DFT results

When LiTiCu2 (P4/nmm) is calculated with DFT (r2SCAN), the largest atomic moment is 0.40 μB, the magnetisation is 0.00 T, the size of the spin polarisation at Fermi level is 0.0 % and the lead of parallel spins over the best other order is -1 meV per magnetic atom.